r2SCAN meta-GGA gives Cl substituting for Ni at the coincidence interface of Si-terminated NiSi2(111) with Ti-terminated TiN(111) (1 solute per 0.88 nm², 7:12 surface unit cell match, twist angle 10.9°, TiN strain -2.8% and -2.8%) (remark: not checked against measurements; an idealized interface, with no sites tried inside the TiN; the conductor would break within itself first) a free-surface segregation energy from a substitutional site in bulk NiSi2 (negative if bound) (solute on the NiSi2 fracture surface) of -5.55 eV.